DFT results

When tetragonal Ruddlesden-Popper Sr3Hf2O7 in I4/mmm, No. 139 is calculated with MACE-MPA-0 (machine-learned potential), the heat of formation is -3.42 eV atom⁻¹.